First-principles data

formula  symmetry  system  theory  average Poisson strain [%]
CN6Ti7  R-3m, no. 166  uniaxial strain ∥ [1-100]: -3.6%  r²SCAN  0.865